Formula, Symmetry, Method, Result
tetragonal Ga2VTi, P4/mmm, DFT (r2SCAN), interband ε2 (3 eV) 15; interband ε2 (5 eV) 11
rhombohedral Lu4Sr3O9, R32, DFT (r2SCAN), electron density of states mass 0.48 m_e; effective density of conduction states at 300 K 8.4e+18 per cm³; distance to the next conduction band 1.62 eV; hole mass 2.6 m_e; hole density of states mass 2.9 m_e; effective density of valence states at 300 K 1.2e+20 per cm³